Simulation summary

Crystal; Symmetry; Functional; Bismuth 6s occupation number per atom; Occupied Bi 6s band center relative to the valence band maximum [eV]; Bismuth 6p occupation number per atom; Tellurium 5s occupation number per atom; Occupied Te 5s band center relative to the valence band maximum [eV]; Tellurium 5p occupation number per atom
Bi3Cl10Te2; No. 2; r²SCAN+rVV10; 2.0; -9.64; 1.8; 1.9; -10.48; 3.7